Calculated properties

Crystal & Symmetry & Case & Functional & Remark & E_form [eV] \\
\hline
GeSi₃ & R3̄, No. 148 & V_Ge (q = 0), Ge-rich case, periodic cell with 32 atoms & BLYP & doubtful: it includes the strain energy of another functional's geometry & 1.31 \\
Sc₂Ge₂Te₅ & P3̄m1, No. 164 & V_Sc (q = 0), 36 atoms per supercell, pure elements as reference & rev-vdW-DF2 & - & 4.25 \\
HgLiP & R3m, No. 160 & V_Li (q = 0), (111) biaxial strain ε = +3%, 24-atom cell, relative to the pure elements & PBEsol+D3(BJ) & doubtful: it includes the strain energy of another functional's geometry & 1.96 \\
MnAl2O4 spinel & Fd-3m & neutral Al-on-Mn antisite, 28-atom cell, from the pure elements & MS2 & doubtful: it includes the strain energy of another functional's geometry & -0.14 \\
InSbSeTe₂ & Cm, No. 8 & Te_Se (q = 0) (3-fold site), 30 atoms per supercell, pure elements as reference & PBE+D3(BJ) & - & 0.17 \\
InCa & I4/mmm, No. 139 & Cᵢ (q = 0), In-rich case, periodic cell with 32 atoms & PET-MAD-S 1.6 (machine-learned potential) & - & 1.57 \\
C15 Pd₂Sr & - & V_Pd (q = 0), Pd-rich case, periodic cell with 24 atoms & PET-OMat-S (machine-learned potential) & - & 1.65 \\
lautite (CuAsS) & Pnma, No. 62 & Asᵢ (q = 0), 24 atoms per supercell, pure elements as reference & PET-MAD-S 1.6 (machine-learned potential) & - & 2.21 \\
Bi₃Te₂Se & P3m1, No. 156 & V_Bi (q = 0) (site 4 of 6), 36 atoms per supercell, pure elements as reference & r²SCAN+D4 & doubtful: it includes the strain energy of another functional's geometry & 2.13 \\
SnSi2O6 & C2 & neutral Si-on-Sn antisite, 36-atom cell, from the pure elements & PET-OMAD-S (machine-learned potential) & - & -4.33 \\
SrGa2 & P6/mmm & neutral Sr vacancy, 24-atom cell, Sr-rich & DFT-PBEsol & - & 3.32 \\
FeScGe & P31m, No. 157 & V_Fe (q = 0), 27 atoms per supercell, pure elements as reference & PET-OMat-S (machine-learned potential) & - & 1.03 \\
Mg2Zn2S3Se & P3m1 & neutral S vacancy (next to 1 Mg and 3 Zn), 32-atom cell, from the pure elements & DFT-PBEsol & - & 3.86 \\
In3GaN4 & P3m1 & neutral N vacancy (site 2 of 4), 32-atom cell, from the pure elements & MACE-MPA-0+D3(BJ) (machine-learned potential) & - & 1.24 \\
AlScY₂O₆ & R3̄, No. 148 & V_Y (q = 0), 40 atoms per supercell, pure elements as reference & MACE-MPA-0 (machine-learned potential) & - & 11.08 \\
SnGe₄STe₄ & Cm, No. 8 & V_Te (q = 0) (site 4 of 4), 30 atoms per supercell, pure elements as reference & LAK & doubtful: it includes the strain energy of another functional's geometry & 1.88 \\
calcium boride (CaB₆) & Pm3̄m, No. 221 & V_B (q = 0), B-rich case, periodic cell with 56 atoms & SCAN & doubtful: it includes the strain energy of another functional's geometry & 4.76 \\
Al₄CuRu & P4/mmm, No. 123 & Cu_Al (q = 0), 24 atoms per supercell, pure elements as reference & DFT-PBE & - & 0.47 \\
BiSbSeTe₂ & P1, No. 1 & V_Bi (q = 0) (next to 2 Se and 4 Te), 30 atoms per supercell, pure elements as reference & PET-OMat-S+D3(BJ) (machine-learned potential) & - & 2.01 \\
Ca3Ag3AsP2 & P3 & neutral P vacancy (next to 6 Ag and 3 Ca), 27-atom cell, from the pure elements & DFT-PBE & doubtful: it includes the strain energy of another functional's geometry & 1.92 \\
NiPtCoFe₃ & P3m1, No. 156 & V_Ni (q = 0), 36 atoms per supercell, pure elements as reference & PET-OMat-S (machine-learned potential) & - & 1.12 \\
PtHfSi & Pnma, No. 62 & Hfᵢ (q = 0), 24 atoms per supercell, pure elements as reference & PET-OMat-S (machine-learned potential) & - & 7.87 \\
ZrHfCs₄I₁₂ & R3̄m, No. 166 & V_Cs (q = 0) (site 1 of 2), 36 atoms per supercell, pure elements as reference & DFT-PBE & doubtful: it includes the strain energy of another functional's geometry & 3.92 \\
PdTa₂S₆ & C2/m, No. 12 & V_S (q = 0) (site 1 of 3), 27 atoms per supercell, pure elements as reference & rev-vdW-DF2 & doubtful: it includes the strain energy of another functional's geometry & 2.15 \\
Bi₄P₂Te₅Se & P3m1, No. 156 & V_Bi (q = 0) (site 2 of 4), 36 atoms per supercell, pure elements as reference & PW91 & - & 1.48 \\
AlGa₂P₂As & P3m1, No. 156 & Al_Ga (q = 0) (next to 3 As and 1 P), 24 atoms per supercell, pure elements as reference & PBE+D3 & doubtful: it includes the strain energy of another functional's geometry & -0.29 \\
PbSnGe₂Se₄ & Pm, No. 6 & Cuᵢ (q = 0), 32 atoms per supercell, pure elements as reference & rVV10 & - & 0.88 \\
cubic strontium difluoride & - & V_F (q = 0), F-rich case, periodic cell with 24 atoms & SevenNet-0 (machine-learned potential) & - & 6.08 \\
CuBa₂HgO₄ & P4/mmm, No. 123 & V_Cu (q = 0), 32 atoms per supercell, pure elements as reference & MACE-MPA-0 (machine-learned potential) & - & 0.93 \\
NbSe2 & P63/mmc & neutral Se vacancy, 24-atom cell, Nb-rich & DFT-PBE & doubtful: it includes the strain energy of another functional's geometry & 0.74 \\
SnSi₇ & Amm2, No. 38 & Si_Sn (q = 0), Sn-rich case, periodic cell with 32 atoms & AM05 & doubtful: it includes the strain energy of another functional's geometry & -0.73 \\
Heusler ZnNi₂Ge & - & Ni_Zn (q = 0), 32 atoms per supercell, pure elements as reference & DFT (r2SCAN) & - & 0.04 \\